DFT results

compound  case  method  remark  result
amorphous SiO2 with a surface OH concentration of 4.1 × 10¹⁴ cm⁻²  etch step (*O)2Si(OH)2 + HF(g) + H2O(g) → (*O)2SiF(OH) + H2O(g) + H2O(g) (HF replacing OH, with H2O as the proton's relay), Si site with initial Si–O bond lengths of 1.60, 1.63, 1.64 and 1.64 Å, cell area 1.45 nm²  r2SCAN+rVV10  not checked against measurements; one patch of a glass that a learned potential made; one site of one small amorphous model; the surface is metastable, as it has a lower form  pre-reaction coadsorption energy of both molecules, negative when bound -1.41 eV; energy of reaction between the separated reactants and the separated products -0.24 eV; ΔE_rxn (separated reactants → separated products, most favourable site found) -0.31 eV; ΔE from separated reactants to adsorbed products, prior to desorption -1.19 eV; ΔE_des for both gaseous products 0.95 eV
Si0.5Ge0.5(100)-(2×1), with one H on each dimer atom  etch step (*Ge)GeF3 + HF(g) + H2O(g) → *GeH + GeF4(g) + H2O(g) (HF breaking the last Ge-Ge back bond, with H2O as the proton's relay; once the site has reacted with 2 HF), 1.22 nm² cell  rev-vdW-DF2//r2SCAN+rVV10  not checked against measurements; one random arrangement of the alloy  pre-reaction coadsorption energy of both molecules, negative when bound -0.91 eV; energy of reaction between the separated reactants and the separated products 0.52 eV; ΔE from separated reactants to adsorbed products, prior to desorption 0.39 eV; ΔE_des for both gaseous products 0.13 eV